cubic NbRuCo4 [F-43m, no. 216] by MACE-MPA-0 (machine-learned potential) => E_f -0.09 eV/atom
monoclinic CrBi4Te7 [C2/m, no. 12], (010)-plane biaxial strain: -1.6% by PBEsol => magnetization M 0.33 μB per atom
tetragonal AuBF5 [P4/n, no. 85] by r2SCAN-L (remark: doubtful: a missing or small moment may come from starting with too little spin, or none) => calculated energy band gap 0.00 eV
monoclinic ordered BCl0.5Br2.5 [Pm, no. 6] by HSE06+D3 => calculated energy band gap 5.07 eV